First-principles data

Crystal & Symmetry & Theory & Smallest eigenvalue of the κL tensor at 300 K (r2SCAN-BTE) [W/(m K)] & off-diagonal share of the phonon thermal conductivity at 300 K (r2SCAN including dispersion interactions) [%] & r2SCAN+vdW average phonon linewidth-to-frequency ratio at 300 K [%] & Ratio of largest to smallest principal lattice thermal conductivity at 300 K from the phonon Boltzmann equation at the r²SCAN level & Thermal-conductivity-weighted median phonon mean free path at 300 K from r2SCAN BTE calculations [nm] & Directionally averaged lattice thermal conductivity κl at 300 K for a monoisotopic composition (Peierls–Boltzmann equation, r2SCAN) [W/(m K)] \\
\hline
Cd3Hg3Sb2Br6 & P-3m1 & r2SCAN+rVV10 & 0.62 & 15 & 4.1 & 1.46 & 17.1 & 0.81 \\